First-principles data

crystal; space group; case; method; remark; average line energy of the Al- and Sb-terminated dislocation cores, sum of core, elastic strain and fault terms [eV/Å]
AlSb; F-43m, No. 216; positive Frank partial dislocation, Burgers vector b = 1/3⟨111⟩, dislocation line ∥ ⟨110⟩, stacking fault plane (111), most stable core found, periodic dipole array, core–core distance 23 Å; dielectric-dependent r2SCAN hybrid on r2SCAN geometries; "not checked against measurements; a split core, whose energy depends on the cell"; 0.853